With r²SCAN, we obtain for ordered AlP0.5Sb0.5 in R3m, no. 160 (under 2 GPa) a volume strain εV of -2.729 %.
Calculations on Fe3Li2TeO8 in P63mc, no. 186 (under 3 GPa) with GGA-PBE yield a volume strain εV of -3.283 %.
Calculations on Fe4Zr3Sb2 in P-62m, no. 189 (under 4.5 GPa) with GGA-PBEsol yield a volume strain εV of -2.668 %.
With GGA-PBEsol, we obtain for NbP in I41md (at 2.5 GPa) a volume strain εV of -1.242 %.
Calculations on Cu3NaO2 in R-3m, no. 166 (under 5 GPa) with GGA-PBEsol yield a volume strain εV of -5.561 %.
With GGA-PBEsol, we obtain for CuY2O4 in I4/mmm, no. 139 (under 6 GPa) a volume strain εV of -3.438 %.
Calculations on Al2Ga3ScN6 in P3m1, no. 156 (under 2 GPa) with GGA-PBE yield a volume strain εV of -1.141 %.
Calculations on α-cristobalite silica in P43212, no. 96 (under 7.5 GPa) with GGA-PBEsol yield a volume strain εV of -23.57 %.